r2SCAN+rVV10//rev-vdW-DF2 predicts that the reaction Ru(PhEt)* → Ru* + PhEt* on Ru(10-15) (PhEt: ethylbenzene) (remark: this method puts whole depositions too far uphill) has a reaction energy (each species adsorbed separately) of 0.27 eV.